First-principles data

1. MoTiGe2Si2 [#5], (100) surface, 8.4 Å thick: DFT (PBE) D(E) averaged from about 0.2 eV below to about 0.2 eV above EF 0.552 states/eV per atom
2. MoW6 [#148], (11-20) surface, 17.9 Å thick: PW91 D(E) averaged from about 0.2 eV below to about 0.2 eV above EF 0.609 states/eV per atom
3. nickel, thin film exposing the (0001) face, approximately 10 Å thick, with Co on the outermost Ni sites: DFT (r2SCAN) D(E) averaged from about 0.2 eV below to about 0.2 eV above EF 1.234 states/eV per atom, spin polarisation near the Fermi level -77.12 %, largest atomic spin magnetic moment 1.957 μ_B
4. PtSeTe [#164], (11-20) surface, 5.9 Å thick: DFT (PBE) (remark: doubtful) D(E) averaged from about 0.2 eV below to about 0.2 eV above EF 0.405 states/eV per atom
5. NiIrRuSi6 [#44], (100) surface, 3.9 Å thick: DFT (PBEsol) D(E) averaged from about 0.2 eV below to about 0.2 eV above EF 0.421 states/eV per atom
6. WPb2 [P6222]: DFT (PBE) D(E) averaged from about 0.2 eV below to about 0.2 eV above EF 0.703 states/eV per atom
7. titanium mononitride, (001) surface, 19.1 Å thick: LDA (VWN) D(E) averaged from about 0.2 eV below to about 0.2 eV above EF 0.414 states/eV per atom
8. Li2AuP [P63/mmc], (0001) surface, 3.9 Å film: DFT-LDA D(E) averaged from about 0.2 eV below to about 0.2 eV above EF 0.053 states/eV per atom
9. Ta2BP, thin film exposing the (11-20) face, ~8 Å thick, indexed on the ordered crystal's axes, outermost B replaced by Al: r2SCAN+SOC D(E) averaged from about 0.2 eV below to about 0.2 eV above EF 0.569 states/eV per atom
10. Al4Mg [#12], (001) surface, 18.7 Å thick: DFT (PBEsol) D(E) averaged from about 0.2 eV below to about 0.2 eV above EF 0.429 states/eV per atom
11. iron palladium [#166], (11-20) surface, 6.8 Å thick: DFT-LDA D(E) averaged from about 0.2 eV below to about 0.2 eV above EF 1.054 states/eV per atom, spin polarisation near the Fermi level -56.46 %, largest atomic spin magnetic moment 3.182 μ_B
12. Pd2SrGe2 [#139]: DFT (PBEsol) D(E) averaged from about 0.2 eV below to about 0.2 eV above EF 0.556 states/eV per atom
13. TaTiCN [#160], (11-20) surface, 9.2 Å thick: DFT (r2SCAN) (remark: doubtful) D(E) averaged from about 0.2 eV below to about 0.2 eV above EF 0.287 states/eV per atom
14. WMo [Cmmm], (100) surface, 9.5 Å film: vdW-DF-cx D(E) averaged from about 0.2 eV below to about 0.2 eV above EF 1.002 states/eV per atom
15. rutile VO2 [P42/mnm]: RPBE D(E) averaged from about 0.2 eV below to about 0.2 eV above EF 0.799 states/eV per atom
16. ruthenium metal, (0001) surface, 8.6 Å thick: DFT (r2SCAN) D(E) averaged from about 0.2 eV below to about 0.2 eV above EF 1.174 states/eV per atom